Formula	Case	Functional	Remark	Quadrupole coupling C_Q of ¹⁷O [MHz]	Field-gradient asymmetry η
low-density non-crystalline InGaZnO₄ (mass density 5.53 g/cm³)	O atom (bonded to 2 In and 2 Zn; 3.74 Å from the defect) at interstitial H (charge +1; as a hydroxyl; nearest metals Zn at 2.4 Å, Ga at 2.6 Å, Ga at 2.6 Å, In at 3.1 Å and Zn at 3.2 Å)	r²SCAN	such values missed their lab check; a learned potential made the glass; the sign means little, as η is near 1	-1.45	0.96